Computed values

Formula, Case, Method, Remark, ΔBE(Ge 2p) vs. the interior average of defect-free Si0.5Ge0.5 [eV]
Si0.5Ge0.5 grown pseudomorphically on Si(001), Ge atom (bonded to 3 Si at 2.37 to 2.40 Å and 1 Ge at 2.44 Å; 3.9 Å from the defect's centre; 4.9 Å into the Si0.5Ge0.5 from the interface) at a Ge vacancy (charge 0; 2.1 Å into the Si0.5Ge0.5 from the interface) in a stack, r2SCAN ΔSCF on HSE06 geometries, atoms' shifts narrowly missed their lab check; one small model of the interface, -0.13